Computed values

compound	symmetry	case	functional	result	measured
SnMo6Te6	C2/m	-	r²SCAN+rVV10	exfoliation energy 21.7 meV/Å²; E_exf 74 meV/atom; density of states D(E_F) of the free-standing layer 0.14 per eV per atom; band overlap energy of an isolated layer 0.10 eV; single-layer work function Φ 4.45 eV	-
zircon-type HfSiO4	-	diffusion of interstitial Al, q=+3	HSE06 hybrid DFT	migration energy along [0 0 1] 0.56 eV	-
type-II clathrate Ge	-	(100) surface plane, top layer 2 Ge, then 4 Ge, from the bulk band edges	r2SCAN meta-GGA	ionization potential (IP) 5.50 eV	Ge (phase not stated): ionisation energy 4.8 eV (photothreshold)
Rh1.524Ir0.476P	Fm-3m, cubic	random solid solution	r2SCAN meta-GGA	mean atomic volume 14.0 Å3/atom	-
Cu2HgSiSe3S	Pmn21, orthorhombic	random solid solution	r2SCAN meta-GGA	mean Cu–Se NN distance 2.42 Å; mean Cu–S NN distance 2.29 Å; mean Hg–Se NN distance 2.68 Å; mean Hg–S NN distance 2.64 Å; mean Si–Se NN distance 2.30 Å; mean Si–S NN distance 2.16 Å	-
4M-YSeF	-	(10-1) surface plane, top layer Se, then Y (out of YSe) and Se, from the bulk band edges	r2SCAN meta-GGA	ionization potential (IP) 6.23 eV	-
AgCu7	Fm-3m, cubic	neutral point defect V_Ag, under silver-rich conditions	r2SCAN meta-GGA	E_f 0.70 eV	-
UPS	P4/nmm, tetragonal	(100) surface plane, top layer a half-occupied layer of UPS, then UPS	r2SCAN meta-GGA	E_surf 1.25 J/m^2	-